According to PBE+D3(BJ), monoclinic Hf₂ZrTiS₈ in P2/m (remark: without LO-TO splitting) has a highest optical phonon frequency at Γ of 338 cm⁻¹.